Within CCSD(T)//PBE0-D3(BJ), the gas-phase reaction MoHCl3 → MoCl2 + HCl (remark: not checked against measurements) is found to have an enthalpy change of the reaction at 298 K of 190.9 kJ mol⁻¹.
the gas-phase reaction WO2I → WOI + O was studied in r2SCAN-D4//PBE0-D3(BJ) (remark: not checked against measurements), where its molar reaction enthalpy at 298 K equals 701.0 kJ mol⁻¹.
the gas-phase reaction HfF3 → HfF2 + F was studied in optB88-vdW//PBE0-D3(BJ) (remark: not checked against measurements), where its molar reaction enthalpy at 298 K equals 666.7 kJ mol⁻¹.
the gas-phase reaction Al(N(CH3)2)2(CH3O) → Al(N(CH3)2)(CH3O) + N(CH3)2 was studied in r2SCAN-D4//PBE0-D3(BJ) (remark: not checked against measurements), where its molar reaction enthalpy at 298 K equals 346.2 kJ mol⁻¹.
Within ωB97M-V//PBE0-D3(BJ), the gas-phase reaction SiMe3(OMe) + H2O → SiMe2(OH)(OMe) + CH4 is found to have an enthalpy change of the reaction at 298 K of -113.3 kJ mol⁻¹, a Δ_rG (298 K, 1 bar) of -111 kJ mol⁻¹, a Δ_rG (500 K, 1 bar) of -110 kJ mol⁻¹ and a Δ_rG (700 K, 1 bar) of -108 kJ mol⁻¹.
the gas-phase reaction Al(C2H5)2(hfac) → Al(C2H5)(hfac) + C2H5 (hfac: hexafluoroacetylacetonate) was studied in ωB97M(2)//PBE0-D3(BJ) (remark: not checked against measurements), where its molar reaction enthalpy at 298 K equals 243.5 kJ mol⁻¹.
Within ωB97M-V//PBE0-D3(BJ), the gas-phase reaction Al(MeCp)Cl2 → Al(MeCp)Cl + Cl (remark: not checked against measurements) is found to have a molar reaction enthalpy at 298 K of 482.2 kJ mol⁻¹.
the gas-phase reaction WBr4 + NH3 → WBr3(NH2) + HBr was studied in CCSD(T)//PBE0-D3(BJ) (remark: not checked against measurements), where its enthalpy change of the reaction at 298 K equals 47.5 kJ mol⁻¹.
Within r2SCAN+rVV10//PBE0-D3(BJ), the gas-phase reaction Ru(C2H5)Cp(CO)2 → RuHCp(CO)2 + C2H4 (remark: not checked against measurements) is found to have a molar reaction enthalpy at 298 K of 72.4 kJ mol⁻¹.
the gas-phase reaction Ir(EtCp)(chd) → Ir(cyclo[C(CH2)CHCHCHCH])(chd) + CH3 (chd: 1,3-cyclohexadiene) was studied in optB88-vdW//PBE0-D3(BJ) (remark: not checked against measurements), where its molar reaction enthalpy at 298 K equals 310.6 kJ mol⁻¹.
the gas-phase reaction ZrCpCl3 → ZrCpCl2 + Cl was studied in r2SCAN-D4//PBE0-D3(BJ) (remark: not checked against measurements), where its molar reaction enthalpy at 298 K equals 462.3 kJ mol⁻¹.
Within ωB97M(2)//PBE0-D3(BJ), the gas-phase reaction PH2F → PH + HF (remark: not checked against measurements) is found to have an enthalpy change of the reaction at 298 K of 222.1 kJ mol⁻¹.
Within PW6B95-D3(BJ)//ωB97X-D3(BJ), the gas-phase reaction HfCpCl3 + SiH(NH2)3 → HfHCl3 + Si(NH2)3(cyclo[CHCHCHCHCH]) (second reactant: a molecular model of a hydride on nitride; surface modeled: silicon nitride) (remark: not checked against measurements) is found to have a ΔH of reaction at 298 K of 200.4 kJ mol⁻¹.
the gas-phase reaction ZnMe(nPr) → ZnHMe + propene was studied in ωB97M(2)//PBE0-D3(BJ) (remark: not checked against measurements), where its enthalpy change of the reaction at 298 K equals 95.7 kJ mol⁻¹.
Within ωB97M-V//PBE0-D3(BJ), the gas-phase reaction Sn(tBu)(NMe2)3 + NH3 → Sn(tBu)(NH2)(NMe2)2 + HNMe2 (remark: not checked against measurements) is found to have an enthalpy change of the reaction at 298 K of -1.0 kJ mol⁻¹, a Δ_rG (298 K, 1 bar) of -11 kJ mol⁻¹, a Δ_rG (500 K, 1 bar) of -20 kJ mol⁻¹ and a Δ_rG (700 K, 1 bar) of -28 kJ mol⁻¹.
the homogeneous gas-phase silylation step MoBr4 + Si2H6 → Mo(SiH3)Br3 + SiH3Br was studied in CCSD(T)//ωB97X-D3(BJ) (remark: not checked against measurements), where its ΔH of reaction at 298 K equals 0.5 kJ mol⁻¹.